Calculated properties

Tl₆AsPO₈ (P3, #143) by HSE → energy of mixing from Tl3PO4 and Tl3AsO4 in the P63 structure -0.011 meV/atom